DFT results

DFT (r2SCAN) gives Hf4 N3 Sn1 (P6₃/mmc) a density of 12.89 g/cm³, a formation energy with respect to competing phases of 54 meV per atom, an atomization energy per atom of 6.87 eV/atom and a DOS(EF) of 0.32 per eV per atom.
HSE06+D3 gives Sr2MgTeO6 (C2/m) a theoretical minimum direct band gap of 5.02 eV, a theoretical band gap including spin-orbit coupling of 5.02 eV, a density of 5.84 g/cm³ and a formation energy with respect to competing phases of -73 meV per atom.
DFT (r2SCAN) predicts that Hf3 N1 Y1 (Pm-3m) has a compression modulus of 123 GPa.
HSEsol predicts that Ag4 Cd1 In4 Te16 Zn7 (I-4) has a magnetization M of 0.0 Bohr magnetons per atom.
DFT (r2SCAN) predicts that Li₂Si₂O₅ (LS2) (Ccc2) has a density of 2.46 g/cm³, a formation energy with respect to competing phases of -2 meV per atom and an atomization energy per atom of 5.80 eV/atom. Measurements on Li2Si2O5 (Ccc2) find a density of 2.454 g/cm³ (orthorhombic).
DFT (r2SCAN) gives Y4RhAg (F-43m) a surface energy of the most stable facet and termination of 1.05 J m-2 and a work function ϕ of the energetically favoured termination of the easiest-to-form crystal face of 3.07 eV.
DFT (r2SCAN) predicts that pyrochlore Dy₂Zr₂O₇ has an atomic volume of 13 Å³ per atom.
DFT (r2SCAN) predicts that O48 P1 Rh16 W7 (Fmmm) (no spin) has an atomic volume of 11 Å³ per atom.
hybrid DFT (HSE06) predicts that Cu1 Pt2 Se4 (Fd-3m) has a theoretical bandgap of 0.0 eV.
DFT (r2SCAN) gives Pb₂O₃ (dilead trioxide) (P2₁/c) a magnetization M of 0.0 Bohr magnetons per atom.
DD-r2SCANH with spin-orbit coupling predicts that Bi2 Cl1 Lu1 O4 (P4/mmm) has a minimum direct energy gap less the fundamental gap with the dielectric-dependent hybrid DD-r²SCANH of 0.27 eV.
DFT (r2SCAN) predicts that a neutral O vacancy in Y2AlVO6 (P21/c) has a change in net magnetic moment per vacancy of 0.00 μ_B.
r2SCAN+U+rVV10 predicts that Ca1 Cl4 Mn1 (P2/c) has a formation energy per atom of -2.2 eV/atom.
RPA, on RPBE's structures predicts that the (10-10) face of B1 Ca1 Ni4 (P6/mmm) has an adsorption energy of CO in the random phase approximation of -1.84 eV.
the study of a defect (r2SCAN, along one configuration coordinate) gives Ni incorporated on the Cu sublattice in Cu2 Ge1 S3 Te1 Zn1 (Cm) a Huang–Rhys parameter S of the defect center of 5.7 and a width of the acceptor-related luminescence band at room temperature of 0.21 eV.
DFT (r2SCAN) predicts that the (102) surface of stannite Cu2CdSiTe4 (I-42m) has a surface energy σ of 0.4 J m-2.